crystal & space group & case & method & remark & result \\
\hline
cubic MoO$_3$ & - & - & DFT-PBEsol & - & bulk modulus 224 GPa \\
rock salt SiC & - & - & DFT-r2SCAN & - & density of states within about 0.2 eV of the Fermi level 0.139 states/eV per atom \\
NiCl$_2$ & - & 2D sheet, isotropic in-plane strain of +2.4% & PET-OMat-S (machine-learned potential) & without LO-TO splitting & top optical phonon 251 cm-1 \\
NiAs2 & C2/c & +1% uniaxial strain along [001] & DFT-PBEsol & - & longest distance from As to its first shell of neighbours 2.487 Å; mean transverse strain -0.267 % \\
In$_6$Sb$_5$Bi & #115 & - & PET-OMAD-S (machine-learned potential) & - & elastic constant C44 28.01 GPa \\
SnGe & #186 & [0001] axis strained uniaxially by +1.2% & MACE-MPA-0 (machine-learned potential) & - & volume 28.8 Å³/atom \\
In$_2$GaAlP$_4$ & #156 & at the lattice parameters of In$_2$GaAlAs$_4$ & DFT-HSE06 & - & theoretical smallest direct gap 0.958 eV \\
SiGe$_3$C$_4$ & #215 & (111)-plane biaxial strain: +3%, cell clamped out of plane & DFT (LDA) & - & energy relative to the unstrained cell 32.37 meV/atom; mean in-plane stress, positive in tension 14.41 GPa \\